* the reaction HCOOH* → HCOO* + H* on Mo(110) precovered with 2.3 (Cp) per nm², 1.75 nm² cell: harmonic transition-state theory on r2SCAN+rVV10//rev-vdW-DF2 (remark: the same calculation in rev-vdW-DF2 missed its lab check on clean surfaces' barriers; any barrier to entering the layer is left out) log10 of the reactive sticking coefficient at 300 °C, neglecting site blocking by the layer 0.0
* reaction Ru(EtCp)(dmpd)* → Ru(CH3C(CH)CHC(CH2)CH3)(EtCp)* + H* on Ru(0001) precovered with 5.0 O per nm², 1.59 nm² cell, dmpd: 2,4-dimethylpentadienyl: harmonic transition-state theory on r2SCAN+rVV10//rev-vdW-DF2 (remark: the same calculation in rev-vdW-DF2 missed its lab check on clean surfaces' barriers; any barrier to entering the layer is left out; may be too fast, as any rise to the separated fragments isn't counted) log10 of the reactive sticking coefficient at 300 °C, neglecting site blocking by the layer 0.0